[ωB97M-V/C-PCM//B3LYP-D4] aqueous cleavage of the Ge-Cl bond of Ge(OH)3-Cl by HF with H3O⁺, with 3 extra water molecules treated explicitly, 1 mol L⁻¹ preassembled etchant, via an associative pathway (remark: this method missed its lab check): activation free energy at 25 °C (largest rise from the reactants or any earlier minimum) = 61.9 kJ/mol, base-10 logarithm of the per-bond Eyring rate in s⁻¹ at 25 °C and a pre-associated etchant concentration of 1 mol L⁻¹ = 2.0